Calculated properties

Q: What does r²SCAN+rVV10 give for the band of the bend of SiH bonded to three Si (2 modes per cell) at the reacting site after the step SiH3CH3(g) → SiH2CH3* + H* (at the two atoms of one dimer (bare Si and bare Si)) on clean Si(001)-2×1 (2.4 nm² cell) (remark: not checked against measurements; the product may have lower forms)?
A: The I_IR per cell (E ⊥ surface) is 0.3 km/mol.

Q: What does LAK on r²SCAN geometries give for InAlP2 (P-4m2) with Si on 3.12% of the In sites (3.4×10²⁰ cm⁻³) (ordered alloy, periodic array of neutral dopants, at the undoped r2SCAN lattice, no spin-orbit coupling) (remark: not checked against measurements)?
A: The ΔE of the lowest split CBM level (doped minus undoped) is -0.076 eV, the spectral weight of the lowest CBM-derived level is 89 %, the dopant-induced shift of the second-lowest CBM sublevel is 0.440 eV and the spectral weight of the second-lowest CBM-derived level is 9 %.